orthorhombic Co<sub>2</sub>Pt<sub>7</sub> [Fmmm, #69] by DFT-r2SCAN -> longitudinal speed of sound in a polycrystal 4.406 km/s, transverse speed of sound in a polycrystal 2.213 km/s, elastic Debye temperature 302.8 K
Gd2C [R-3m] by DFT-PBEsol -> longitudinal speed of sound in a polycrystal 3.243 km/s, transverse speed of sound in a polycrystal 1.743 km/s, elastic Debye temperature 204.8 K
LiHfRhGe [F-43m] by PET-OMAD-S (machine-learned potential) -> longitudinal speed of sound in a polycrystal 4.628 km/s, transverse speed of sound in a polycrystal 2.343 km/s, elastic Debye temperature 319.4 K
tetragonal FePt<sub>4</sub>Zn [P4/mmm, #123] by DFT-r2SCAN -> longitudinal speed of sound in a polycrystal 4.329 km/s, transverse speed of sound in a polycrystal 2.069 km/s, elastic Debye temperature 284.4 K
LiMgCoPb [F-43m], on the lattice of LiMgPtPb by MACE-MPA-0 (machine-learned potential) -> longitudinal speed of sound in a polycrystal 3.049 km/s, transverse speed of sound in a polycrystal 1.780 km/s, elastic Debye temperature 223.6 K
cubic LaIr<sub>2</sub> [Fd-3m, #227] by CHGNet 0.3.0 (machine-learned potential) -> longitudinal speed of sound in a polycrystal 3.648 km/s, transverse speed of sound in a polycrystal 1.278 km/s, elastic Debye temperature 160.7 K
orthorhombic Eu<sub>2</sub>PtCuAl<sub>4</sub> [Amm2, #38] by DFT-r2SCAN -> longitudinal speed of sound in a polycrystal 4.144 km/s, transverse speed of sound in a polycrystal 2.447 km/s, elastic Debye temperature 294.9 K
cubic MgNbRuAl [F-43m, #216] by PET-OMat-S (machine-learned potential) -> longitudinal speed of sound in a polycrystal 6.083 km/s, transverse speed of sound in a polycrystal 3.211 km/s, elastic Debye temperature 425.7 K
cubic Bi<sub>12</sub>HfO<sub>20</sub> [I23, #197] by MACE-MPA-0 (machine-learned potential) -> longitudinal speed of sound in a polycrystal 2.982 km/s, transverse speed of sound in a polycrystal 1.702 km/s, elastic Debye temperature 218.8 K
tetragonal TaMnPd<sub>6</sub> [P4/mmm, #123] by rVV10 -> longitudinal speed of sound in a polycrystal 4.914 km/s, transverse speed of sound in a polycrystal 2.623 km/s, elastic Debye temperature 348.8 K
orthorhombic MnPd<sub>11</sub> [Immm, #71] by DFT-PBEsol (remark: not the ground state) -> longitudinal speed of sound in a polycrystal 4.852 km/s, transverse speed of sound in a polycrystal 2.266 km/s, elastic Debye temperature 311.7 K
cubic Au<sub>3</sub>PS<sub>4</sub> [P-43m, #215] by PET-OMAD-S (machine-learned potential) -> longitudinal speed of sound in a polycrystal 3.578 km/s, transverse speed of sound in a polycrystal 1.267 km/s, elastic Debye temperature 156.8 K
Sn2CdS3 [Cmmm], Cmmm order by DFT-PBEsol -> longitudinal speed of sound in a polycrystal 4.382 km/s, transverse speed of sound in a polycrystal 2.331 km/s, elastic Debye temperature 275.6 K
B20 CoSi by DFT-HSE06 -> longitudinal speed of sound in a polycrystal 7.881 km/s, transverse speed of sound in a polycrystal 4.399 km/s, elastic Debye temperature 668.5 K [experiment: Debye temperature = 625 K (B20, from elastic constants)]
MnGe [Pm-3m] by DFT (LDA) (remark: doubtful: the cell is unstable against strain in DFT) -> longitudinal speed of sound in a polycrystal 5.467 km/s, transverse speed of sound in a polycrystal 2.429 km/s, elastic Debye temperature 358.6 K
cubic HgTe [F-43m, #216] by r2SCAN+D3(BJ) -> longitudinal speed of sound in a polycrystal 2.784 km/s, transverse speed of sound in a polycrystal 1.321 km/s, elastic Debye temperature 135.3 K [experiment: longitudinal speed of sound = 2.76 km/s (298 K), Debye temperature = 141.5 K]